## BiNO4 in Aem2
rVV10 results
softest optical mode frequency at q = 0 (negative if unstable): 67.03 cm^-1